First-principles data

Q: What does r2SCAN+U give for Ba2NiO6Po [C2/m]?
A: The minimum Ni–O interatomic distance is 2.02 angstrom, the minimum Po–O interatomic distance is 2.03 angstrom and the minimum Ba–O interatomic distance is 2.74 angstrom.

Task: estimate the r2SCAN+U result for alpha-LiO5PV.
Answer: minimum P–O interatomic distance 1.52 angstrom, minimum V–O interatomic distance 1.65 angstrom and minimum Li–O interatomic distance 1.98 angstrom

Q: What does r2SCAN+rVV10 give for GaSeCl [Pnnm]?
A: The minimum Ga–Cl interatomic distance is 2.16 angstrom and the minimum Ga–Se interatomic distance is 2.43 angstrom.

Q: What does r²SCAN give for the W-Mn-Co compound WMnCo [Imma]?
A: The dNN(Mn–Mn) is 2.34 angstrom, the minimum Mn–Co interatomic distance is 2.36 angstrom and the minimum W–Co interatomic distance is 2.76 angstrom.

Q: What does r²SCAN give for perovskite CdO3Ti [Pnma]?
A: The minimum Ti–O interatomic distance is 1.96 angstrom and the minimum Cd–O interatomic distance is 2.25 angstrom.

Q: What does r2SCAN+rVV10 give for Rb4Tb3NpS8 [R-3m]?
A: The minimum Tb–S interatomic distance is 2.77 angstrom, the minimum Np–S interatomic distance is 2.82 angstrom and the minimum Rb–S interatomic distance is 3.28 angstrom.

Q: What does r²SCAN give for Pd3ScO6 [Cmmm]?
A: The minimum Pd–O interatomic distance is 1.96 angstrom and the minimum Sc–O interatomic distance is 2.19 angstrom.

Q: What does r2SCAN+rVV10 give for the potassium lithium zinc bromide K2LiZnBr5 [Cmc21]?
A: The minimum Zn–Br interatomic distance is 2.39 angstrom, the minimum Li–Br interatomic distance is 2.50 angstrom and the minimum K–Br interatomic distance is 3.18 angstrom.

Q: What does r2SCAN+rVV10 give for C14H6Cl2F4N6 [P21/c]?
A: The minimum H–N interatomic distance is 1.03 angstrom, the minimum C–H interatomic distance is 1.08 angstrom, the minimum C–N interatomic distance is 1.29 angstrom, the minimum C–F interatomic distance is 1.33 angstrom, the dNN(C–C) is 1.38 angstrom and the minimum C–Cl interatomic distance is 1.71 angstrom.

Q: What does r²SCAN give for SrSnGeO5 [C2/c]?
A: The minimum Ge–O interatomic distance is 1.76 angstrom, the minimum Sn–O interatomic distance is 1.96 angstrom and the minimum Sr–O interatomic distance is 2.41 angstrom.

Task: estimate the r2SCAN+rVV10 result for Br2Cl4Rb2Rh [I4/mmm].
Answer: minimum Rh–Cl interatomic distance 2.34 angstrom, minimum Rh–Br interatomic distance 2.45 angstrom and minimum Rb–Cl interatomic distance 3.47 angstrom

Q: What does r²SCAN give for the Mg-Au-Al compound Mg3Au3Al2 [P63/mcm]?
A: The dNN(Al–Al) is 2.66 angstrom and the minimum Mg–Au interatomic distance is 2.73 angstrom.

Q: What does r2SCAN+rVV10 give for C4H12O3P2 [C2/c]?
A: The minimum C–H interatomic distance is 1.09 angstrom and the minimum P–O interatomic distance is 1.49 angstrom.

Task: estimate the r2SCAN+rVV10 result for CdGeI4 [C2/m].
Answer: minimum Cd–I interatomic distance 2.99 angstrom and minimum Ge–I interatomic distance 3.00 angstrom

Task: estimate the r²SCAN result for BeO6P2 [P21/c].
Answer: minimum P–O interatomic distance 1.48 angstrom and minimum Be–O interatomic distance 1.61 angstrom

Task: estimate the r2SCAN+rVV10 result for Ca3EuI8 [R-3m].
Answer: minimum Ca–I interatomic distance 3.13 angstrom and minimum Eu–I interatomic distance 3.22 angstrom